Within r2SCAN+rVV10, Ge(100)-(2×1), with one H on each dimer atom, after replacing 1.6 H per nm² by Br (1.28 nm² cell) (remark: from a provisional projection) is found to have a mean Br-Ge ICOHP (added Br bonded to 1 Ge) of -5.49 eV and a mean Br-Ge bond order ICOBI (added Br bonded to 1 Ge) of 0.88.